Q: What does r²SCAN ΔSCF give for P on N's site in wurtzite AlN [P63mc] (charge 0, atom: Al with 3 N at 1.87 to 1.88 Å and 1 P at 2.18 Å, 2.2 Å from the defect) (remark: such values missed their lab check, which had only other elements)?
A: The Al 2p BE shift vs. pristine crystal is -0.50 eV, the initial-state contribution to the Al 2p core-level shift relative to the perfect crystal is -0.28 eV and the final-state contribution to the Al 2p core-level shift relative to the perfect crystal is -0.22 eV.

Task: estimate the PBEsol ΔSCF on r²SCAN geometries result for Al on In's site next to N on O's site in bixbyite In2O3 [Ia-3] (charge +1, on the In site with 6 O at 2.13 to 2.23 Å, atom: Al with 1 N at 1.93 Å and 5 O at 1.94 to 2.01 Å, part of the defect) (remark: such values missed their lab check, which had only other elements).
Answer: ΔEB(Al 2p) relative to Al_In (q = 0) 0.24 eV